DFT results

crystal, symmetry, system, method, remark, result
rhombohedral BiSb₃Se₆, "R3m, no. 160", +2.25% shear deformation between [11̄00] and [0001], PBE+D3, -, strain energy Es 0.956 meV per atom; shearing stress 0.503 GPa
monoclinic Ga₇BP₈, "Pm, no. 6", in the unit cell of Ga₇BAs₈, DFT (r2SCAN), -, minimum optical phonon frequency ω_min at the Γ point (imaginary modes negative) 91.38 cm^-1
BiSb₃Se₂Te₄, -, "isolated sheet, ΔL/L0 = +1.6% along the in-plane direction orthogonal to a shortest lattice vector, other dimensions clamped", DFT-PBEsol, -, average distance from each atom to its closest neighbor 2.970 angstrom; thickness between the outermost atoms 7.027 angstrom; shortest bond length from Se to its first coordination sphere 2.989 angstrom; first-shell Se bond distance (max.) 3.044 angstrom
trigonal ordered W₀.₅Mo₀.₅SeTe, "P3m1, no. 156", "(0001) biaxial strain, ε∥ = -1.5%, ε⊥ = 0", GW (G0W0@PBE), "doubtful: the k-points may have missed a band edge, or a crossing of bands", calculated band gap Eg 0.94 eV
tetragonal Sn₃MgO₄, "P4mm, no. 99", -, PBE+D3(BJ), -, formation energy -1.59 eV/atom
orthorhombic NiSn₄, "Ccce, no. 68", -, PET-OMat-S (machine-learned potential), -, average volume per atom 23.4 Å^3/atom
VSSe, P3m1, "+1.6% biaxial strain in the (0001) plane, other dimensions held", DFT (LDA), -, net magnetic moment μ 0.00 μ_B/atom
BaCu2PBr, I4mm, +2% biaxial strain in the (001) plane, DFT-PBE, -, average volume per atom 25.7 Å^3/atom
rhombohedral Ti₄NbN₅, "R3̄m, no. 166", [0001] axis strained uniaxially by +1.6%, DFT-PBE, -, DOS within ~0.2 eV of EF 0.424 states/eV per atom
monoclinic ordered SrHf₀.₅Zr₀.₅O₃, "C2/m, no. 12", -, PBE0@PBE, -, calculated band gap Eg 6.31 eV
NbRu3O8, R-3, -, GFN1-xTB (tight binding), -, bulk modulus B0 145 GPa
V3Tl2O8, P4bm, -, PBE+U, -, lattice constant a 9.062 angstrom; lattice constant c 5.698 angstrom
rhombohedral Sc₂H₃Br₃, "R32, no. 155", -, SevenNet-0+D3(BJ) (machine-learned potential), -, formation energy -1.17 eV/atom
orthorhombic CsCdF₂I, "Pmmm, no. 47", -, HSE06@PBE, -, "calculated direct gap Eg,dir 3.207 eV"
orthorhombic AlNbO₄, "Cmmm, no. 65", "(010) biaxial strain, ε = +0.8%", DFT-PBE, -, average volume per atom 10.7 Å^3/atom
monoclinic ordered SnS₁.₅Se₀.₅, "Cm, no. 8", "Cm configuration, 38% heteroatomic pairs", PET-OMat-S (machine-learned potential), doubtful: it includes the strain energy of another functional's geometry, formation energy -0.35 eV/atom